## Al2SbAs (space group P-4m2), interstitial F, an ordered alloy
DFT-HSE06 results
nearest-neighbor F-Al distance (charge state +1): 1.75 Å
nearest-neighbor F-Al distance (charge state 0): 1.97 Å
nearest-neighbor F-Al distance (charge state -1): 1.94 Å

## ordered AlSb0.75As0.25 (space group P-43m, cubic), fluorine at the arsenic position (F_As), chemically ordered alloy
DFT-HSE06 results
nearest-neighbor F-Al distance (charge state +2): 1.89 Å
magnitude of the F displacement from its lattice site for defect charge +2: 1.11 Å
nearest-neighbor F-Al distance (charge state 0): 1.89 Å
magnitude of the F displacement from its lattice site for defect charge 0: 1.38 Å
nearest-neighbor F-Al distance (charge state -2): 1.80 Å
magnitude of the F displacement from its lattice site for defect charge -2: 1.34 Å

## ordered Ga0.5Al0.5Sb (space group P-4m2, tetragonal), fluorine at an interstitial site (F_i), chemically ordered alloy
DFT-HSE06 results
nearest-neighbor F-Al distance (charge state +1): 1.75 Å
nearest-neighbor F-Al distance (charge state -1): 1.94 Å